Calculated properties

At the r2SCAN+rVV10 level, MoCl5 adsorbed on a full inhibitor layer of (dimethylamino)trimethylsilane (bound by SiMe3(NMe2) → SiC5H14N* + ½ H2; 2.2 per nm²), less one molecule per cell, on pristine Ru(10-10) (0.92 nm² cell) (remark: r2SCAN+rVV10's magnetism here may be an artefact; the inhibitors move aside, over an unknown barrier) shows a shortest distance from the molecule's Mo to the surface's Ru of 2.65 Å, a height of the precursor's Mo above the undisturbed layer's top heavy atom of -3.1 Å and a net Bader charge of the adsorbed molecule of -1.23 e. At the transition-state theory on HSE06-D3(BJ)//r2SCAN+rVV10 level, the reaction O-H* + Ni(dmap)2 → O-Ni(dmap)* + Hdmap (Ni(dmap)2 = bis(1-dimethylamino-2-propoxo)nickel) at a full inhibitor layer of (dimethylamino)trimethylsilane (bound by SiMe3(NMe2) + H* → SiC3H9* + C2H7N; 0.7 per nm²) on amorphous SiO2 with a methylated surface, used as a model of SiOCH, having 2.8 Si-CH3 and 1.4 OH per square nanometer (1.45 nm² cell, gas at 10 Pa) (remark: not checked against measurements; an unconfirmed saddle; one patch of a glass that a learned potential made; the slab may have a lower form; with estimated vibrations) shows a Arrhenius activation energy of the reaction from the adsorbed state (250 °C) of 0.44 eV, a log10 of the rate constant of the reaction from the adsorbed state in s⁻¹ (250 °C) of 10.0 and a log10 of the reaction probability per collision (250 °C) of -3.1. According to r2SCAN+rVV10, the reaction HfCl4 → HfCl3* + Cl* at a full inhibitor layer of (tert-butyl)(dimethylamino)dimethylsilane (bound by SiMe2(tBu)(NMe2) → SiC8H20N* + ½ H2; 2.0 per nm²) on bare W(110) (1.48 nm² cell) (remark: not checked against measurements; from a constrained structure, not a true saddle; the inhibitors move aside, over an unknown barrier; the top may be a constrained point on the way into the layer) has a transition-state energy (relative to the separated reactants) of 1.05 eV and a shift of the transition-state energy by the inhibitor (inhibited less uninhibited surface, each at its best site) of 4.07 eV. At the rev-vdW-DF2//r2SCAN+rVV10 level, the reaction Ru(tmm)(CO)3 → Ru(tmm)(CO)2* + CO* (Ru(tmm)(CO)3 = tricarbonyl(trimethylenemethane)ruthenium) at a full inhibitor layer of phenylphosphonic acid (bound by PhPO3H2 → PC6H6O3* + ½ H2; 4.5 per nm²) on bare TiN(100) (1.78 nm² cell) (remark: not checked against measurements; from a constrained structure, not a true saddle) shows a transition-state energy (relative to the separated reactants) of 4.28 eV and a shift of the transition-state energy by the inhibitor (inhibited less uninhibited surface, each at its best site) of 4.58 eV. At the optB88-vdW//r2SCAN+rVV10 level, HfCl4 adsorbed on a full inhibitor layer of pyridine (bound by pyridine → C5H4N* + ½ H2; 4.2 per nm²), less one molecule per cell, on bare Pt(111) (1.67 nm² cell) (remark: not checked against measurements; it binds more strongly between the inhibitors) shows a molecular adsorption energy (negative if bound) of -0.92 eV. At the transition-state theory on rev-vdW-DF2//r2SCAN+rVV10 level, the reaction Ru(EtCp)(dmpd) → Ru(dmpd)* + EtCp* (Ru(EtCp)(dmpd) = (2,4-dimethylpentadienyl)(ethylcyclopentadienyl)ruthenium) at a full inhibitor layer of 3-hexyne (bound by hexyne → C6H9* + ½ H2; 2.7 per nm²) on pristine Cu(111) (1.48 nm² cell, gas at 10 Pa) (remark: not checked against measurements; a surface atom is drawn up, over an unknown barrier; from a constrained structure, not a true saddle; with estimated vibrations) shows a log10 of the rate constant of the reaction from the adsorbed state in s⁻¹ (250 °C) of -18.5. According to transition-state theory on HSE06-D3(BJ)//r2SCAN+rVV10, the reaction O-H* + MoF6 → O-MoF5* + HF (with that O pulled off the surface) on hydroxylated monoclinic HfO2(-111), with 2.3 terminal OH and 2.3 bridging OH per nm² (1.31 nm² cell, gas at 10 Pa) (remark: r2SCAN+rVV10 missed its lab check on sticking probabilities; a lower path may exist; with estimated vibrations) has a log10 of the reverse rate constant in s⁻¹ (250 °C) of 8.8 and a log10 of the reaction probability per collision (250 °C) of 0.0. According to rev-vdW-DF2//r2SCAN+rVV10, the reaction hexyne → C6H9* + H* (by C-H scission, with the H going to the surface's N; hexyne = 3-hexyne) on bare TaN(100) (cubic, distorted) (1.54 nm² cell) (remark: r2SCAN+rVV10 missed its lab check on barriers; a structure isn't fully relaxed; its electronic state is in doubt; the ideal slab's distortion is peculiar to this cell) has an activation barrier (from the adsorbed state) of 1.43 eV and a transition-state energy (relative to the separated reactants) of -0.63 eV. According to HSE06-D3(BJ)//r2SCAN+rVV10, the reaction MoH2(C5H5)* + H2 → MoH3* + CpH on amorphous Si3N4 with 4.3 NH2 and 4.3 NH per nm², carrying the product of N-H* + MoCp2H2 → N-MoH2(C5H5)* + CpH (1.16 nm² cell) (remark: not checked against measurements; a lower path may exist; includes a rearrangement of the surface; its edge-sharing tetrahedra may be unusually reactive; one patch of a glass that a learned potential made; the slab has a lower form) has an activation barrier (from the adsorbed state) of 0.70 eV. According to transition-state theory on r2SCAN+rVV10, MoCl5 adsorbed on a full inhibitor layer of FC6H4NH2 (bound by FC6H4NH2 + OH* → C6H5NF* + H2O; 3.6 per nm²), less one molecule per cell, on a-Al2O3 with a surface OH coverage of 7.2 per nm² (1.11 nm² cell) (remark: not checked against measurements; one patch of a glass that a learned potential made; the slab has a lower form; with estimated vibrations) has a Arrhenius activation energy of molecular desorption (400 °C) of 1.49 eV, a log10 of the prefactor of molecular desorption in s⁻¹ (400 °C) of 19.1, a log10 of the rate constant of molecular desorption in s⁻¹ (250 °C) of 4.7, a log10 of the rate constant of molecular desorption in s⁻¹ (400 °C) of 7.9 and a log10 of the rate constant of molecular desorption in s⁻¹ (550 °C) of 10.0. At the transition-state theory on optB88-vdW//r2SCAN+rVV10 level, the reaction Mo(MeCp)(CO)2(NO) → O* + C8H7MoNO2* (Mo(MeCp)(CO)2(NO) = dicarbonyl(methylcyclopentadienyl)(nitrosyl)molybdenum) at a full inhibitor layer of aniline (bound by aniline → C6H6N* + ½ H2; 2.6 per nm²) on pristine Mo(110) (1.54 nm² cell, gas at 10 Pa) (remark: not checked against measurements; other bonds change too; the inhibitors move aside, over an unknown barrier; with estimated vibrations) shows a Arrhenius activation energy of the reaction from the adsorbed state (250 °C) of 0.53 eV, a log10 of the rate constant of the reaction from the adsorbed state in s⁻¹ (250 °C) of 4.6 and a log10 of the forward rate per site in s⁻¹, ignoring the reverse reaction (250 °C) of -2.1. At the transition-state theory on rev-vdW-DF2//r2SCAN+rVV10 level, tetrakis(tert-butoxo)hafnium adsorbed on a-InGaZnO4 with a surface OH coverage of 6.9 per nm² (2.33 nm² cell) (remark: not checked against measurements; includes a rearrangement of the surface; one patch of a glass that a learned potential made; the adsorbed molecule has a nearly broken bond; the slab has a lower form) shows a Arrhenius activation energy of molecular desorption (250 °C) of 2.18 eV, a log10 of the rate constant of molecular desorption in s⁻¹ (150 °C) of -3.4, a log10 of the rate constant of molecular desorption in s⁻¹ (250 °C) of 1.6, a log10 of the rate constant of molecular desorption in s⁻¹ (350 °C) of 5.0 and a log10 of the rate constant of molecular desorption in s⁻¹ (450 °C) of 7.4.